First-principles data

[r2SCAN+rVV10] monoclinic potassium silver sulfide (KAgS2) in C2/c, no. 15: energy above the hull (EAH) = 101 meV atom⁻¹, E_coh per atom = 3.12 eV per atom, density = 3.38 g/cm^3